First-principles data

Ge$_4$SOSeTe [Pm] by r2SCAN+rVV10 → directionally averaged hole effective mass (harmonic mean) 0.424 m0
face-centered cubic Ir, neutral hydrogen in an interstitial position (H$_{\mathrm{i}}$), 36-atom cell by DFT (PBEsol) → near-Fermi-level density of states (DOS, window half-width ≈ 0.4 eV) 0.926 states/eV per atom
MoWPt$_4$NiSi$_5$ [Pm] by AM05 (remark: doubtful: it includes the strain energy of another functional's geometry) → ΔH$_f$ -0.50 eV atom⁻¹
YSc$_4$N$_5$ [C2/m], (110) face, 9.1 Å film by DFT (PBEsol) → γ$_{surf}$ 2.59 J/m2
In$_2$CO [P3m1] by revPBE+D3(BJ) → near-Fermi-level density of states (DOS, window half-width ≈ 0.2 eV) 0.198 states/eV per atom
3R-MoS$_2$ [R3m], two-dimensional crystal, 1 layer by rSCAN → CBM depth below vacuum 4.29 eV [experiment: MoS2 (P63/mmc): electron affinity 4 eV]
LiTaO3 [C2/m] by r2SCAN meta-GGA (remark: doubtful) → directionally averaged hole effective mass (harmonic mean) 1.461 m0
AlCu [R$\bar{3}$m], silver replacing copper (Ag$_{\mathrm{Cu}}$), 1 in 16 by PET-OMat-S (machine-learned potential) → substitution energy E$_{sub}$ 0.34 eV
In$_2$GaAs$_3$ [P3m1] by r2SCAN meta-GGA → theoretical energy separation between the highest filled and lowest empty states 0.049 eV
Ga$_3$As$_2$Sb [P3m1] by DFT (PBEsol) → cell parameter a 4.127 Å, c-axis length 10.11 Å, D$_{calc}$ 5.352 g cm⁻³, ⟨d$_{NN}$⟩ 2.491 Å, shortest interatomic distance d$_{min}$ 2.459 Å
MnSe [P6$_3$/mmc], (10$\bar{1}$0) face, 9.8 Å film by DFT (PBEsol) (remark: not the ground state) → ⟨d$_{NN}$⟩ 2.580 Å, separation of the film's two opposite outermost atomic planes 8.768 Å, shortest interatomic distance d$_{min}$ 2.572 Å
Hf$_4$C$_3$N [Pm$\bar{3}$m], oxygen replacing carbon (O$_{\mathrm{C}}$), 1 in 12 by DFT (PBEsol) (remark: doubtful: it includes the strain energy of another functional's geometry) → substitution energy E$_{sub}$ -3.73 eV
BN [P-6m2], sheet, 2 layers by DFT-LDA (remark: doubtful) → ionization potential 6.24 eV
TaMoS$_2$Se$_2$ [Pm], two-dimensional crystal, 1 layer by rev-vdW-DF2 → work function Φ 5.85 eV
LaYO$_3$ [C2/m], (001) face, 11.4 Å film by vdW-DF-C09 → CBM depth below vacuum 1.17 eV
PbTiBr$_6$ [R3], two-dimensional crystal, 4 layers by PBE+D3(BJ) (remark: doubtful) → ionization potential 6.85 eV
Cu2STe [P4mm], sheet, 3 layers by DFT-LDA → near-Fermi-level density of states (DOS, window half-width ≈ 0.2 eV) 0.596 states/eV per atom
W$_7$Ta [P$\bar{4}$m2] by RPBE → near-Fermi-level density of states (DOS, window half-width ≈ 0.4 eV) 0.468 states/eV per atom
CuClBr [Cm], two-dimensional crystal, 2 layers by PBE+D3(BJ) → energy of cleavage 0.28 J/m2
Cu$_3$Al$_2$, slab cut parallel to the (001) plane, about 10 Å thick ({103} on the underlying tetragonal axes), with In for the outermost Al by DFT (PBE) (remark: doubtful) → near-Fermi-level density of states (DOS, window half-width ≈ 0.2 eV) 0.322 states/eV per atom
MnP-type PdSi [Pnma], (001) surface, 9.1 Å film by DFT-LDA → work function Φ 4.89 eV
Al$_6$As$_2$PSb$_3$ [Cm], (010) face, 12.5 Å film by DFT (PBEsol) → CBM depth below vacuum 4.37 eV
W$_2$RuIrO$_8$ [Cmm2], neutral vacancy on the oxygen sublattice (V$_{\mathrm{O}}$) (site 1 of 4), 24-atom cell by DFT (PBE) (remark: doubtful) → near-Fermi-level density of states (DOS, window half-width ≈ 0.4 eV) 0.378 states/eV per atom
3R-MoSSe, two-dimensional crystal, 1 layer by PBE+D3(BJ) (remark: doubtful) → CBM depth below vacuum 3.58 eV